DFT results

* m-zirconium oxide, interstitial hydrogen atom adjacent to a strontium-on-zirconium substitution (H_i–Sr_Zr): HSE06 (remark: the host may rearrange around Sr_Zr–H_i(+1); the host may rearrange around Sr_Zr(0)) binding energy (positive if they attract) (Sr_Zr(0) + H_i(+1) → Sr_Zr–H_i(+1)) 0.32 eV
* α-quartz silicon(IV) oxide [P3_221], sulfur-on-oxygen substitution adjacent to a hafnium-on-silicon substitution (S_O–Hf_Si): HSE06 (remark: Hf_Si–S_O(+3) may not be converged; S_O(+2) may not be converged; the host may rearrange around S_O(+2)) binding energy (positive if they attract) (Fermi level at the valence band's top) 2.54 eV
* hexagonal gallium mononitride, gallium self-interstitial adjacent to a calcium-on-gallium substitution (Ga_i–Ca_Ga): HSE06 binding energy (positive if they attract) (Ca_Ga(-1) + Ga_i(+3) → Ca_Ga–Ga_i(+2)) 3.09 eV, binding energy (positive if they attract) (Ca_Ga(-1) + Ga_i(+1) → Ca_Ga–Ga_i(0)) 1.00 eV
* β-carborundum, nitrogen-on-carbon substitution adjacent to a nitrogen-on-carbon substitution (N_C–N_C): r2SCAN binding energy (positive if they attract) (N_C(+1) + N_C(+1) → N_C–N_C(+2)) -0.48 eV
* sapphire (aluminium oxide), silicon-on-aluminum substitution adjacent to a germanium-on-aluminum substitution (Si_Al–Ge_Al): PBE0 binding energy (positive if they attract) (Ge_Al(+1) + Si_Al(+1) → Ge_Al–Si_Al(+2)) -0.42 eV, binding energy (positive if they attract) (Ge_Al(-1) + Si_Al(+1) → Ge_Al–Si_Al(0)) 0.57 eV, binding energy (positive if they attract) (Ge_Al(-1) + Si_Al(-1) → Ge_Al–Si_Al(-2)) 1.33 eV
* HfZrO4 [Pc], Mg on Hf's site next to W on Hf's site, an ordered alloy: r2SCAN (remark: some electrons of Mg_Hf–W_Hf(-5) may be the host's own; Mg_Hf–W_Hf(-5) may not be converged; some electrons of W_Hf(-3) may be the host's own) binding energy (positive if they attract) (Mg_Hf(-2) + W_Hf(-3) → Mg_Hf–W_Hf(-5)) -0.66 eV
* m-hafnium dioxide, strontium-on-hafnium substitution adjacent to a magnesium-on-hafnium substitution (Sr_Hf–Mg_Hf): HSE06 (remark: the host may rearrange around Mg_Hf–Sr_Hf(+1); a lower state of Mg_Hf–Sr_Hf(+1) may be missing; the host may rearrange around Mg_Hf(+2); the host may rearrange around Sr_Hf(+2)) binding energy (positive if they attract) (Fermi level at the host's own trapped hole's level) 0.59 eV
* beta-Ga2O3 [C2/m], Al on Ga's site next to interstitial O: PBE0 binding energy (positive if they attract) (Al_Ga(0) + O_i(+1) → Al_Ga–O_i(+1)) 0.12 eV, binding energy (positive if they attract) (Al_Ga(0) + O_i(0) → Al_Ga–O_i(0)) 0.12 eV, binding energy (positive if they attract) (Al_Ga(0) + O_i(-2) → Al_Ga–O_i(-2)) 0.19 eV
* diamond cubic Si [Fd-3m], Bi on Si's site next to interstitial O: r2SCAN binding energy (positive if they attract) (Bi_Si(+1) + O_i(0) → Bi_Si–O_i(+1)) -0.04 eV
* alpha-germanium, phosphorus on a lattice site adjacent to carbon on a lattice site (P_Ge–C_Ge): HSE06 binding energy (positive if they attract) (Fermi level at the valence band's top) -0.46 eV, binding energy (positive if they attract) (Fermi level at mid-gap) -0.46 eV, binding energy (positive if they attract) (Fermi level at the conduction band's bottom) 0.06 eV, binding energy (positive if they attract) (between neutral defects) -0.13 eV
* A-type lanthanum(III) oxide, zirconium-on-lanthanum substitution adjacent to an aluminum-on-lanthanum substitution (Zr_La–Al_La): HSE06 binding energy (positive if they attract) (Al_La(0) + Zr_La(+1) → Al_La–Zr_La(+1)) 0.32 eV, binding energy (positive if they attract) (Al_La(0) + Zr_La(-1) → Al_La–Zr_La(-1)) 0.55 eV
* 2H-tungsten(IV) sulfide [P6_3/mmc], missing sulfur atom adjacent to a niobium-on-tungsten substitution (v_S–Nb_W): HSE06 binding energy (positive if they attract) (Fermi level at the valence band's top) 0.09 eV, binding energy (positive if they attract) (Fermi level at mid-gap) 0.09 eV, binding energy (positive if they attract) (Fermi level at the conduction band's bottom) -0.33 eV, binding energy (positive if they attract) (between neutral defects) 0.09 eV